Computed values

Within r2SCAN+U, orthorhombic zinc aluminum chromium oxide (ZnAlCrO4) (Imma) is found to have a largest atom-resolved magnetic moment of 2.43 Bohr magnetons, a spontaneous magnetization of 0.00 T and an energy gain of the FM state over the most stable alternative spin configuration of -15 meV per magnetic atom.
tetragonal PrMg2PdSn intermetallic (I4/mmm) was studied in isotropic Eliashberg theory in PBEsol, where its isotropic Eliashberg T_c equals 0.0 K.